## BeCu$_2$SiSe$_4$ (I$\bar{4}$2m, #121), arsenic substituting for selenium, with 25% arsenic
HSE results
calculated largest spacing between adjacent energy levels near the Fermi level: 0.787 eV
calculated highest occupied to lowest unoccupied eigenvalue gap: 0.000 eV

## In$_4$Ga$_3$N$_7$ (I$\bar{4}$m2, #119)
r²SCAN results
calculated largest spacing between adjacent energy levels near the Fermi level: 0.486 eV
calculated highest occupied to lowest unoccupied eigenvalue gap: 0.486 eV

## YTiSi$_2$O$_7$ (C2, #5)
GW (G₀W₀@r2SCAN) results
remark: doubtful
calculated largest spacing between adjacent energy levels near the Fermi level: 3.431 eV

## Sr$_5$Cu$_2$O$_8$ (I4/mmm, #139), neutral interstitial nitrogen, simulation box of 45 atoms
HSE results
calculated largest spacing between adjacent energy levels near the Fermi level: 1.488 eV
calculated highest occupied to lowest unoccupied eigenvalue gap: 1.488 eV
net spin magnetisation per cell: 1 μ_B
maximum local spin moment: 0.599 μ_B

## Ta$_4$Co$_5$Sb$_5$ (I$\bar{4}$, #82), iron substituting for cobalt (7-fold site), substitution level 1/10
B1WC results
calculated largest spacing between adjacent energy levels near the Fermi level: 1.461 eV
calculated highest occupied to lowest unoccupied eigenvalue gap: 1.461 eV
net spin magnetisation per cell: 1 μ_B
maximum local spin moment: 1.366 μ_B

## Cs$_2$Ni$_3$S$_4$ (P6$_3$/mmc, #194)
MS0 results
calculated largest spacing between adjacent energy levels near the Fermi level: 1.514 eV
calculated highest occupied to lowest unoccupied eigenvalue gap: 1.514 eV

## Si (P21/m), P substituting for Si (site 6 of 9), 1 in 36
EV93 results
calculated largest spacing between adjacent energy levels near the Fermi level: 0.725 eV
calculated highest occupied to lowest unoccupied eigenvalue gap: 0.000 eV
measured: undoped Si (adamantine, Fd-3m): band gap = 1.12 eV (300 K)

## aluminium monoxycarbide (R$\bar{3}$m, #166), tin substituting for aluminum (next to 6 C), substitution level 1/16
r²SCAN results
calculated largest spacing between adjacent energy levels near the Fermi level: 1.244 eV
calculated highest occupied to lowest unoccupied eigenvalue gap: 0.000 eV